Simulation summary

Task: estimate the DD-r2SCANH with spin-orbit coupling result for Si5As6O25 [R3].
Answer: E_g^dir − E_g (DD-r2SCANH) 0.00 eV